{"formula": "Ru5Ir4", "sg": "I4/mmm", "xc": "r2SCAN", "bulk modulus [GPa]": 357}